First-principles data

Formula, System, Method, Remark, Result
amorphous In-Ga-Zn oxide (In:Ga:Zn = 10:1:1), "O atom (neighbours Zn at 1.93 Å (which has 3 O), In at 2.03 Å (5 O), In at 2.11 Å (5 O); 3.52 Å from the defect) at an O vacancy holding one H (charge +1; as H on metal; the missing O was bonded to 3 In and 1 Zn; nearest metals In at 2.2 Å, In at 2.3 Å, Zn at 2.7 Å, In at 2.7 Å and Zn at 3.6 Å)", r2SCAN meta-GGA, such values missed their lab check; a learned potential made the glass, nuclear quadrupole coupling constant C_Q of ¹⁷O 4.36 MHz; EFG asymmetry parameter η 0.48
amorphous 3:1:1 indium-gallium-zinc oxide, "O atom (bonded to 3 In and 1 Zn; 2.98 Å from the defect) at an O vacancy holding one H (charge +1; as H on metal; the missing O was bonded to 1 In and 2 Ga; nearest metals Ga at 1.9 Å, Ga at 2.2 Å, In at 2.8 Å, In at 3.4 Å and In at 3.5 Å)", r2SCAN meta-GGA, such values missed their lab check; a learned potential made the glass, nuclear quadrupole coupling constant C_Q of ¹⁷O 3.81 MHz; EFG asymmetry parameter η 0.11
amorphous In-Ga-Zn oxide (In:Ga:Zn = 1:4:1), "O atom (bonded to 3 Ga at 1.80 to 1.93 Å), defect-free, quenched sample 7", r2SCAN with semicore states, such values missed their lab check; a learned potential made the glass, nuclear quadrupole coupling constant C_Q of ¹⁷O 5.40 MHz
non-crystalline In-Ga oxide of metal composition In:Ga = 1:2, "O atom (bonded to 1 In and 2 Ga; 2.50 Å from the defect) at interstitial H (charge -1; as H on metal; nearest metals Ga at 1.6 Å, Ga at 2.2 Å, Ga at 2.6 Å, In at 2.8 Å and Ga at 3.1 Å)", HSE06 on r2SCAN geometries, such values missed their lab check; a learned potential made the glass; usually not the lowest form at this charge, nuclear quadrupole coupling constant C_Q of ¹⁷O 6.49 MHz